Simulation summary

With PET-OMAD-S (machine-learned potential), we obtain for TiSe (#221) an E_f of -0.9 eV/atom. In experiments on TiSe (phase not stated), the formation enthalpy is -222 kJ/mol, or -1.15 eV/atom (298.15 K, provisional value, uncertainty 42 kJ/mol, phase homogeneity range uncertain, calorimetry).

With SevenNet-l3i5 (machine-learned potential), we obtain for SiC3O8 (#5) an E_f of -1.3 eV/atom.

With GGA-PBEsol, we obtain for Pb2ZrRuO6 (#160) an E_f of -1.8 eV/atom.

With PET-OMat-S (machine-learned potential), we obtain for LiLu4GaS8 (#216) an E_f of -1.7 eV/atom.

Calculations on Mg3Zn5S8 (#6) with MACE-MPA-0+D3(BJ) (machine-learned potential) yield an E_f of -1.0 eV/atom.

With SevenNet-l3i5 (machine-learned potential), we obtain for Cu2InAlO4 (#12) an E_f of -1.6 eV/atom.

With r²SCAN, we obtain for SnO (Pmn21) (remark: doubtful: it includes the strain energy of another functional's geometry) an E_f of -1.3 eV/atom. Measurements on SnO (P4/nmm) find a formation enthalpy of -68.4 kcal/mol (single crystal, 298 K).

Calculations on Y2CrCoO6 (#187) with GGA-PBEsol yield an E_f of -2.5 eV/atom.

Calculations on K2MgF2Cl2 (I4/mmm) with PET-MAD-S 1.6 (machine-learned potential) yield an E_f of -2.7 eV/atom.

With GGA-PBE, we obtain for W2NiBP2 (#12) an E_f of -0.2 eV/atom.

Calculations on Mg6CdZnO8 (Cmmm) with revPBE+D3 yield an E_f of -2.3 eV/atom.

Calculations on KEuHfWO6 (#216) with LAK (remark: doubtful: it includes the strain energy of another functional's geometry) yield an E_f of -3.0 eV/atom.

Calculations on Li2HfO3 (#12) with MACE-MPA-0 (machine-learned potential) yield an E_f of -2.9 eV/atom. In experiments on Li2HfO3 (monoclinic, C2/c), the formation enthalpy is -1774 kJ/mol (298 K).

With SevenNet-l3i5 (machine-learned potential), we obtain for WSe3 (#129) an E_f of 0.2 eV/atom.

With GGA-PBEsol, we obtain for VCr3Si4 (R3) an E_f of -0.4 eV/atom.

With GGA-PBEsol, we obtain for MnSnS2 (C2/m) (remark: doubtful: it includes the strain energy of another functional's geometry) an E_f of -0.4 eV/atom.

Calculations on stishovite (SiO2) with WC (remark: doubtful: it includes the strain energy of another functional's geometry) yield an E_f of -2.7 eV/atom. When it is measured, the formation enthalpy is -874.4 kJ/mol (stishovite, 298 K).

With SevenNet-0 (machine-learned potential), we obtain for Pd2NiCd (Pmm2) an E_f of -0.1 eV/atom.

With GGA-PBEsol, we obtain for a nanosheet of Au3Ga3S2Se4 an E_f of -0.2 eV/atom.

Calculations on InAl3N4 (#156) with DFT-LDA (remark: doubtful: it includes the strain energy of another functional's geometry) yield an E_f of -1.4 eV/atom.

Calculations on Al3P2As (#44) with PET-MAD-S 1.6 (machine-learned potential) yield an E_f of -0.7 eV/atom.

Calculations on C7Si5 (Cm) with AM05 yield an E_f of 0.4 eV/atom.

With TPSS, we obtain for CrReO6 (P4mm) (remark: doubtful: it includes the strain energy of another functional's geometry) an E_f of -1.4 eV/atom.

With GGA-PBE, we obtain for Ge2SbInS5 (#156) (remark: doubtful: it includes the strain energy of another functional's geometry) an E_f of -0.3 eV/atom.